{"compound": "Li2NaRbS2", "space_group": "P4mm, #99", "method": "HSE", "calculated smallest direct gap [eV]": 3.374}
{"compound": "GeTe2", "space_group": "P41212", "method": "HSE", "calculated smallest direct gap [eV]": 1.670}
{"compound": "ordered Cd0.5Zn0.5Te", "space_group": "Pmm2, #25", "system": "+2% (001) biaxial strain, out-of-plane dimension fixed", "method": "HSE", "calculated smallest direct gap [eV]": 1.592, "energy relative to the unstrained cell [meV/atom]": 7.141, "mean in-plane stress, positive in tension [GPa]": 1.708}
{"compound": "Si2ZrTiO8", "space_group": "Imm2, #44", "method": "GGA-PBEsol", "calculated smallest direct gap [eV]": 1.855}